Compound & Space group & Method & Second-order elastic constant C$_{44}$ [GPa] \\
\hline
BaAu2Se2 & I4/mmm & PET-OMAD-S (machine-learned potential) & 13.19 \\